Computed values

crystal; symmetry; system; theory; result
DyCo12Ga; Fm-3c, #226; -; PBE; lattice constant a 11.22 Å
In5PSb4; R3m, #160; -1.5% strain applied along the [0001] axis; PBE; "lattice constant a 4.616 Å; lattice constant c 55.51 Å; density 5.311 g/cm³; mean distance to the nearest neighbour 2.774 Å; shortest distance from P to its first shell of neighbours 2.574 Å; longest distance from P to its first shell of neighbours 2.743 Å"